Computed values

Formula & Symmetry & Case & Method & Remark & Result & lab value \\
\hline
orthorhombic Ag$_2$GeO$_3$ & Cmc2$_1$ & (100) facet, 14.5 Å thick & MS-PBEl & - & calculated band gap 0.44 eV & bulk Ag2GeO3 (phase not stated): band gap = 1.8 eV \\
tetragonal Ag$_2$Cu$_5$ & I4/mmm & - & EAM (force field) & - & Voigt–Reuss–Hill shear modulus 44.86 GPa; VRH-averaged elastic modulus E 121.4 GPa; elastic modulus C$_{11}$ 226.4 GPa; elastic modulus C$_{12}$ 85.89 GPa; elastic modulus C$_{13}$ 123.3 GPa; elastic modulus C$_{33}$ 143.8 GPa & - \\
ScSeCl & - & neutral Sc vacancy in a sheet, 36-atom cell, from the pure elements & r2SCAN & - & defect formation energy 7.86 eV & - \\
β-HgS & - & Ir substituting for Hg, substitution level 1/16 & r²SCAN+D3(BJ)-ATM & doubtful: the moment doesn't fit the electron count, so bands are partly filled on this k-mesh & total spin moment per cell 2.037 μ_B; maximum site-projected spin moment 0.973 μ_B & - \\
monoclinic Ba$_2$HfS$_4$ & P2$_1$/m & neutral S-site vacancy (site 3 of 3), supercell of 28 atoms & HSE06 & - & mean outward NN displacement Δr around the defect 0.000 Å; maximum host-atom displacement 0.949 Å & - \\
orthorhombic Rh$_5$Si$_3$ & Pbam & - & r2SCAN & - & formation energy from the elements -0.77 eV per atom & - \\
trigonal Al$_2$La$_3$Mg & P$\bar{3}$m1 & - & HSE06 & - & density of states within about 0.4 eV of the Fermi energy 0.545 states/eV per atom & - \\
IrIn5 & I4/mcm & neutral In vacancy (9-fold site), 24-atom cell, Ir-rich & r2SCAN & doubtful & defect formation energy 0.03 eV & - \\
NH4At & P-43m & (110) surface, 12.3 Å film & HSE06 & - & E$_{surf}$ 0.12 J m⁻² & - \\
tetragonal Pd$_8$Ti & I4/mmm & neutral N at an interstitial site, 27-atom cell, Pd-rich growth conditions & r²SCAN+rVV10 & doubtful: it includes the strain energy of another functional's geometry & defect formation energy 0.53 eV & - \\
monoclinic Bi$_2$IInS$_4$ & C2/m & - & PBEsol & - & elastic-constant Debye temperature T$_D$ 189.1 K & - \\
VNi2Ga & I4/mmm & - & PET-OMat-S (machine-learned potential) & doubtful: it relaxed to a cell whose proportions differ from the given one's by over 8% & lowest ω$_{opt}$(Γ) (< 0 if imaginary) 130.2 cm⁻¹ & - \\
trigonal BaMoO$_6$Sb & P312 & (11$\bar{2}$0) facet, 8.1 Å thick & PBEsol & - & vacuum work function 6.60 eV & - \\
monoclinic GaN$_6$Sc$_5$ & C2/m & - & LDA & - & calculated band gap 0.35 eV & - \\
monoclinic AlPd$_3$Pt$_4$ & C2/m & Ga substituting for Al, substitution level 1/4 & HSE06 & - & ΔE$_{sub}$ 0.99 eV & - \\
2H-TaS2 & P63/mmc & Cl substituting for S, 1 in 16 & SCAN+rVV10 & doubtful: the cells may differ in a second way, such as a distortion that only some of them made, so their differences needn't come from the stated change & ΔE$_{sub}$ -0.82 eV & - \\
trigonal MgSSe$_3$Zn$_3$ & P3m1 & (11$\bar{2}$0) facet, 4.0 Å thick & r²SCAN+SOC & doubtful: it includes the strain energy of another functional's geometry & E$_{surf}$ 0.35 J m⁻² & - \\
Cr12Co3Ru & Fm-3 & - & r2SCAN & - & total magnetic moment per atom 0.51 μB per atom & - \\
Ag3CuIn4Te8 & P-4 & - & DSH & - & calculated max. energy gap near E$_F$ 1.189 eV; calculated HOMO-LUMO energy gap ΔE$_{HL}$ 1.189 eV & - \\
orthorhombic MnN$_3$Zn$_2$ & Cmc2$_1$ & (100) facet, 4.7 Å thick & HSE06 & not the ground state; doubtful: this k-mesh is coarse for a metal & VBM depth below vacuum 5.21 eV & - \\
tetragonal CsI$_2$Li & P4/nmm & - & PBEsol+SOC & without LO-TO splitting & highest-frequency Γ mode without LO–TO splitting 326 cm⁻¹ & - \\
tetragonal Au$_8$Sn & I4/mmm & Bi substituting for Sn, substitution level 1/8 & PET-MAD-S 1.6 (machine-learned potential) & - & ΔE$_{sub}$ 0.46 eV & - \\
tetragonal As$_2$FeRhSr & I$\bar{4}$m2 & neutral As antisite on the Fe site, 25-atom cell, μ$_i$ = μ$_i$(pure element) & HSE06 & doubtful: it includes the strain energy of another functional's geometry & defect formation energy 0.35 eV & - \\
FeAl6 & Cmcm & Zn substituting for Al (site 2 of 3), 1 in 24 & LDA & doubtful: it includes the strain energy of another functional's geometry & ΔE$_{sub}$ -0.07 eV & - \\
chalcopyrite CdGeP$_2$ & I$\bar{4}$2d & Co substituting for Cd, substitution level 1/10 & vdW-DF-C09 & - & total spin moment per cell 3 μ_B; maximum site-projected spin moment 2.002 μ_B & - \\
cubic FeMnSnTa & F$\bar{4}$3m & - & MS1 & doubtful: it includes the strain energy of another functional's geometry & formation energy from the elements -0.17 eV per atom & - \\
hexagonal AmCO$_5$Rb & P6$_3$/mmc & W substituting for Am, substitution level 1/6 & rMS-RPBEl & - & total spin moment per cell 21 μ_B; maximum site-projected spin moment 4.704 μ_B & - \\
trigonal Al$_2$Ga$_2$LaY & P$\bar{3}$m1 & - & PBEsol & without LO-TO splitting & highest-frequency Γ mode without LO–TO splitting 348 cm⁻¹ & - \\
orthorhombic Pt$_3$W & Pmmn & - & HSE06 & doubtful: it includes the strain energy of another functional's geometry & formation energy from the elements -0.34 eV per atom & - \\
orthorhombic MgTe & Imm2 & Bi substituting for Te, +0.5% (110) epitaxial strain, dopant fraction 1/16 & PBEsol & - & ΔE$_{sub}$ 2.67 eV & - \\
monoclinic Hg$_2$SeTe$_3$Zn$_2$ & Cm & - & HSE06 & - & calculated band gap 0.36 eV & - \\
beta-CN$_2$Sr & R$\bar{3}$m & (10$\bar{1}$0) facet, 4.6 Å thick & PET-MAD-S 1.6 (machine-learned potential) & - & E$_{surf}$ 1.04 J m⁻² & - \\